Computed values

ZrO2/SiO2 gate stack on Si(001), Si atom (bonded to 1 H at 1.48 Å, 1 O at 1.66 Å and 2 Si at 2.31 to 2.33 Å; 0.6 Å into the Si from the Si/SiO2 interface at the channel's upper face) in a stack by r2SCAN ΔSCF on HSE06 geometries (remark: atoms' shifts narrowly missed their lab check; one small model of the interface; the frozen core made Si's shifts 12% too large in test molecules) => EB − ⟨EB⟩ for Si 2p (average taken inside the Si layer) 1.00 eV
SiO2-capped Si0.75Ge0.25(001) pseudomorphically strained to silicon, Si atom (bonded to 1 O at 1.66 Å, 2 Si at 2.36 to 2.60 Å and 1 Ge at 2.40 Å; 1.4 Å from the defect's centre; 0.8 Å into the Si0.75Ge0.25 from the interface) at an O vacancy (charge 0; 0.3 Å into the Si0.75Ge0.25 from the interface) in a stack by PBEsol ΔSCF on HSE06 geometries (remark: atoms' shifts narrowly missed their lab check; one small model of the interface; the alloy is an ordered stand-in; the frozen core made Si's shifts 12% too large in test molecules) => Si 2p core-level shift (CLS) from the mean binding energy inside the Si0.75Ge0.25 in the absence of the defect 1.05 eV, initial-state term of the Si 2p XPS chemical shift, measured from the mean peak position within the Si0.75Ge0.25 layer of the defect-free model 0.86 eV, final-state contribution to the Si 2p binding-energy shift relative to the mean line inside defect-free Si0.75Ge0.25 0.19 eV
4H-carborundum, complex formed by a C vacancy defect and B at the C position, 4H polytype, charge -1, on the C site with 4 Si at 1.89 Å, atom: Si with 2 C at 1.89 Å and 1 B at 1.99 Å, 1.8 Å from the defect by HSE06 ΔSCF on r2SCAN geometries (remark: such values missed their lab check; the frozen core may make Si's shifts 10 to 20% too large) => Si 2p XPS chemical shift vs. the equivalent site in the defect-free crystal -1.37 eV, Si 2p core-level binding energy shift relative to the average over Si sites in the perfect crystal -1.35 eV
Si(001) with an overlayer of Si3N4, Si atom (bonded to 4 Si at 2.34 to 2.36 Å; 2.6 Å from the defect's centre; 7.8 Å into the Si from the interface) at interstitial H (charge -1; 8.1 Å into the Si from the interface) in a stack by PBEsol ΔSCF on HSE06 geometries (remark: atoms' shifts narrowly missed their lab check; one small model of the interface; the frozen core made Si's shifts 12% too large in test molecules) => BE(Si 2p) − mean BE(Si 2p inside defect-free Si) -0.41 eV, initial-state Si 2p CLS vs. the mean line of the defect-free Si interior -0.37 eV, Si 2p XPS shift, screening part (ref. average peak position inside defect-free silicon) -0.04 eV